Task: estimate the PET-MAD-S 1.6 (machine-learned potential) result for Si2GeC [#115] (remark: doubtful: the cell and its end members may not have kept one structure).
Answer: energy of mixing from SiGe and SiC in the F-43m structure 437.4 meV/atom